Computed values

When MnPdTe4 (C2/m) is calculated with r²SCAN+rVV10, the mass density is 7.33 g/cm^3, the ΔE vs. competing phases is 22 meV per atom, the atomization energy per atom is 3.34 eV/atom and the DOS at E_F is 0.39 per eV per atom. When SiH₃F (Cmc2₁) is calculated with DFT-r2SCAN, the mass density is 1.16 g/cm^3, the ΔE vs. competing phases is 36 meV per atom and the atomization energy per atom is 3.32 eV/atom. We ran r²SCAN+rVV10 on Pb₃C₂O₆F₂ (C2) and found that its mass density is 7.41 g/cm^3 and its atomization energy per atom is 5.13 eV/atom. We ran r²SCAN+D4 on Ti₂HfS₆ (P3̄1m) and found that its mass density is 4.18 g/cm^3 and its ΔE vs. competing phases is 14 meV per atom. We ran DFT-r2SCAN on Mn₂Zr (Fd3̄m) and found that its mass density is 6.74 g/cm^3. We ran DFT-r2SCAN on SnPtGd (Pnma) and found that its mass density is 11.73 g/cm^3, its ΔE vs. competing phases is 14 meV per atom, its atomization energy per atom is 5.44 eV/atom and its DOS at E_F is 0.43 per eV per atom. When IrKP₂ (I4̄2d) is calculated with DFT-r2SCAN, the mass density is 4.72 g/cm^3, the ΔE vs. competing phases is 362 meV per atom, the atomization energy per atom is 4.03 eV/atom and the DOS at E_F is 0.67 per eV per atom. We ran DFT-r2SCAN on V₂LaOF₅ (Fdd2) and found that its mass density is 4.47 g/cm^3, its ΔE vs. competing phases is 165 meV per atom and its atomization energy per atom is 5.63 eV/atom. We ran r²SCAN+rVV10 on CoTiO₅H₃ (P1) (no spin) and found that its mass density is 3.69 g/cm^3 and its atomization energy per atom is 4.91 eV/atom. We ran DFT-r2SCAN on Hf₃GeO₈ (I4̄2m) and found that its mass density is 9.43 g/cm^3, its ΔE vs. competing phases is 12 meV per atom and its atomization energy per atom is 7.11 eV/atom. When CuLi₅Te₃ (Imm2) is calculated with DFT-r2SCAN, the mass density is 4.05 g/cm^3, the ΔE vs. competing phases is 37 meV per atom and the atomization energy per atom is 3.04 eV/atom. When LiMnBO3 (P-6) is calculated with DFT-PBE, the mass density is 3.26 g/cm^3, the ΔE vs. competing phases is 29 meV per atom and the atomization energy per atom is 5.55 eV/atom. We ran r²SCAN+rVV10 on CdCl2-type NiBr₂ (R3̄m) and found that its mass density is 4.77 g/cm^3 and its atomization energy per atom is 3.30 eV/atom. Experimentally, it has a density of 5.1 g/cm³ and a cohesive energy of 2.96 eV per atom (heats of formation). We ran DFT-r2SCAN on CaSi₃ (I4/mmm) and found that its mass density is 2.78 g/cm^3, its ΔE vs. competing phases is 163 meV per atom, its atomization energy per atom is 4.18 eV/atom and its DOS at E_F is 0.28 per eV per atom. We ran r²SCAN+rVV10 on TaSeS (P3m1) and found that its mass density is 7.79 g/cm^3, its ΔE vs. competing phases is 29 meV per atom, its atomization energy per atom is 5.75 eV/atom and its DOS at E_F is 0.52 per eV per atom. We ran DFT-r2SCAN on NaFe2O4 (P21/m) and found that its mass density is 3.98 g/cm^3, its ΔE vs. competing phases is 71 meV per atom, its atomization energy per atom is 4.69 eV/atom and its DOS at E_F is 0.07 per eV per atom. When Au₃Cs₂S₂I (R3̄m) is calculated with DFT-PBE, the mass density is 5.40 g/cm^3, the ΔE vs. competing phases is 13 meV per atom and the atomization energy per atom is 3.02 eV/atom. We ran DFT-r2SCAN on HBO₂ (Pna2₁) and found that its mass density is 2.64 g/cm^3, its ΔE vs. competing phases is 38 meV per atom and its atomization energy per atom is 5.52 eV/atom. When HBO2 (I, cubic, P-43n) is measured, the density is 2.486 g/cm³. When TaTlSe₃ (P6₃mc) is calculated with r²SCAN+rVV10, the mass density is 7.70 g/cm^3, the atomization energy per atom is 4.47 eV/atom and the DOS at E_F is 0.134 per eV per atom. We ran DFT-PBE on Al₃MnY₃Ge₂ (P6̄2m) and found that its mass density is 5.10 g/cm^3, its ΔE vs. competing phases is -13 meV per atom, its atomization energy per atom is 4.46 eV/atom and its DOS at E_F is 0.54 per eV per atom. When Co₁₅Fe₂Y₂ (R3̄m) is calculated with DFT-r2SCAN, the mass density is 8.08 g/cm^3, the ΔE vs. competing phases is 14 meV per atom, the atomization energy per atom is 4.75 eV/atom and the DOS at E_F is 0.66 per eV per atom. When MgBiO₂I (P4mm) is calculated with DFT-PBE, the mass density is 6.04 g/cm^3, the ΔE vs. competing phases is 72 meV per atom and the atomization energy per atom is 3.89 eV/atom. When MnCd₃Te₄ (I4̄2m) is calculated with r²SCAN+rVV10, the mass density is 5.56 g/cm^3, the ΔE vs. competing phases is 7 meV per atom and the atomization energy per atom is 2.70 eV/atom. We ran DFT-PBE on Ba₅I₂O₁₂ (R3̄m) (no spin) and found that its mass density is 5.87 g/cm^3 and its atomization energy per atom is 4.40 eV/atom.